{"compound": "HfZrPt16", "space_group": "C2/m", "method": "r2SCAN meta-GGA", "density of states within about 0.4 eV of the Fermi level [states/eV per atom]": 0.812, "energy of mixing from HfPt8 and ZrPt8 in the I4/mmm structure [meV/atom]": 0.106}
{"compound": "Au4Ag", "space_group": "I4/m", "system": "Zn substituting for Ag, 25% Zn", "method": "r2SCAN meta-GGA", "density of states within about 0.4 eV of the Fermi level [states/eV per atom]": 0.275}